{"compound": "V₂MoSe₆", "space_group": "P6₃/mmc", "method": "r2SCAN+rVV10", "remark": "the magnetic order is undecided", "net magnetization [μB per atom]": 0.00}
{"compound": "Sn₃O₅Te", "space_group": "Pmn2₁", "method": "r2SCAN+rVV10", "formation enthalpy [eV per atom]": -1.53}